Calculated properties

Within PBE+D2, YSc3Al2N6 (Cm) (remark: doubtful: it includes the strain energy of another functional's geometry) is found to have a formation energy from the elements of -1.59 eV/atom.